4H-silicon carbide, Os-on-Si substitution (Os_{Si}), 4H polytype, charge -1, spin 1/2, on the hexagonal site of Si, about Cs symmetry, nucleus: C with 4 Si at 1.88 to 1.90 Å, 4.77 Å from the atom with the most spin, mean of 2 alike
functional: DD-PBE0 on HSE06 geometries
isotropic ¹³C hyperfine coupling a: 26.5 MHz
axial ¹³C hyperfine coupling b (A∥ = a + 2b): 1.28 MHz
net spin on the atom (in its Voronoi cell): 0.017 electrons

cubic diamond (carbon), C–S defect pair (Cᵢ–S_{C}), charge +1, spin 1/2, about C1 symmetry, nucleus: C with 3 C at 1.33 to 1.47 Å and 1 S at 1.73 Å, part of the defect, 1.33 Å from the atom with the most spin
functional: HSE06
isotropic ¹³C hyperfine coupling a: -27.3 MHz
axial ¹³C hyperfine coupling b (A∥ = a + 2b): -2.66 MHz
net spin on the atom (in its Voronoi cell): 0.002 electrons
net s spin on the atom (in its PAW sphere): -0.004 electrons
net p spin on the atom (in its PAW sphere): -0.012 electrons